First-principles data

Crystal	Symmetry	System	Theory	Mean distance to the nearest neighbour [Å]	Distance between the film's outermost nuclei [Å]	Shortest distance between two atoms [Å]
(110)-oriented NiPS surface	P2_1/c	7.7 Å film	DFT (r2SCAN)	2.144	7.407	2.089
(110)-oriented MnAgBr3 surface	C2/m	11.5 Å film	hybrid DFT (HSE06)	2.589	11.29	2.477